Simulation summary

| compound | space group | system | theory | result |
|---|---|---|---|---|
| Ni2LaAs2 | Fmmm, orthorhombic | - | HSE06 | cell volume per atom 16.9 Å³/atom |
| ZnMgTe2 | Pmc21, orthorhombic | -2.4% biaxial strain parallel to (100) | vdW-DF-C09 | theoretical VBM–CBM gap 1.66 eV |